WC run on 3C-silicon carbide finished: calculated bandgap energy = 1.27 eV; vs experimental value: band gap 2.2 eV (3C, bulk)
HSE run on HgTa2O6 in No. 136, +3% biaxial strain in (001), no Poisson relaxation finished: calculated bandgap energy = 3.52 eV
r²SCAN run on β-NiMn finished: calculated bandgap energy = 0.00 eV; vs experimental value: NiMn (L1_0, P4/mmm): band gap 0 eV (a metal, no gap)
HSE run on Y4SnWS2 in No. 10 finished: calculated bandgap energy = 0.00 eV
GGA-PBEsol run on M-type lutetium tantalate finished: calculated bandgap energy = 3.89 eV
B3PW91 run on MgVSbO6 in No. 8 finished: calculated bandgap energy = 3.77 eV
LDA run on LiVOsSn in No. 216 (remark: doubtful: the gap is so narrow that the bands may be crossed or inverted) finished: calculated bandgap energy = 0.10 eV
GGA-PBEsol run on LaSc3Co4Ge2Si2 in No. 107, under biaxial strain of -1% in the (001) plane finished: calculated bandgap energy = 0.00 eV
HSE run on BaNiS2O8 in No. 148, with the lattice vectors of BaNiSe2O8 finished: calculated bandgap energy = 5.75 eV
GGA-PBEsol run on TaIr in No. 62 finished: calculated bandgap energy = 0.00 eV
evGW@r2SCAN run on InSH in No. 6 finished: calculated bandgap energy = 3.44 eV
SCAN run on Ta5Pd2 in No. 139 finished: calculated bandgap energy = 0.00 eV